Computed values

When the reaction SiH3(NSi2H6) → SiH2(NSi2H6)* + H* at a full inhibitor layer of aniline (bound by aniline → C6H6N* + ½ H2; 4.5 per nm²) on clean TiN(100) (supercell area of 1.78 nm²) is calculated with r2SCAN+rVV10, the transition-state Si–H distance (reacting atoms) is 2.88 Å, the transition-state Si–Ti distance (reacting atoms) is 2.91 Å and the transition-state H–Ti distance (reacting atoms) is 1.78 Å.